Within r²SCAN, Au₁₁AgNb₄ [Amm2] (middle pair) is found to have a minimum Ag–Ag separation of 4.105 angstrom.

Within r²SCAN, AgCu₇Sr₂As₄ [Cc] (long dopant–dopant distance) is found to have a minimum Ag–Ag separation of 4.698 angstrom.